Calculated properties

We ran HSEsol on magnesium substituting for aluminum (MgAl) in theta-Al2O3 (space group C2/m, no. 12) (lowest-energy configuration for each charge state) (remark: the supercell may bias an open shell's anisotropy; not checked against measurements) and found that its slope of the formation energy with tensile biaxial strain in the (001) plane (charge 0) is -118 meV/% and its slope of the formation energy with tensile strain under uniaxial stress along [100] (charge 0) is -24 meV/%.

We ran DD-r2SCAN on a defect pair of arsenic substituting for silicon and interstitial fluorine (As_Si–F_i) in quartz (SiO2) (space group P3221, no. 154) (lowest-energy configuration for each charge state) (remark: the supercell may bias an open shell's anisotropy; not checked against measurements) and found that its slope of the formation energy with tensile biaxial strain in the (001) plane (charge +1, Fermi level at the valence band top) is -23 meV/%, its slope of the formation energy with tensile strain under uniaxial stress along [100] (charge +1, Fermi level at the valence band top, minimum over orientations) is -30 meV/% and its slope of the formation energy with tensile strain under uniaxial stress along [100] (charge +1, Fermi level at the valence band top, maximum over orientations) is 10 meV/%.

We ran r2SCAN on a defect pair of nitrogen substituting for oxygen and silicon substituting for hafnium (NO–SiHf) in m-HfO2 (lowest-energy configuration for each charge state) (remark: the supercell may bias an open shell's anisotropy; not checked against measurements) and found that its slope of the formation energy with tensile biaxial strain in the (001) plane (charge +2, Fermi level at the valence band top) is 44 meV/% and its slope of the formation energy with tensile strain under uniaxial stress along [100] (charge +2, Fermi level at the valence band top) is 66 meV/%.

When Sc on Si's site in beta-Si3N4 (space group P63/m) (in its lowest form at each charge) is calculated with HSE06 (remark: the supercell may bias an open shell's anisotropy; not checked against measurements), the slope of the formation energy with tensile biaxial strain in the (001) plane (charge 0) is -318 meV/%, the slope of the formation energy with tensile strain under uniaxial stress along [100] (charge 0, minimum over orientations) is -154 meV/% and the slope of the formation energy with tensile strain under uniaxial stress along [100] (charge 0, maximum over orientations) is -46 meV/%.